Formula; Symmetry; Theory; Bulk modulus B0 [GPa]
BaSnN2; I-42d, tetragonal; PBEsol; 86
Nb3Mo3Ge2Si; P-62m, hexagonal; PBEsol; 225
CsK3Pb4O6; R3, rhombohedral; HSE06; 19
ordered W0.5Mo0.5Rh; I4/mmm, tetragonal; PBEsol; 310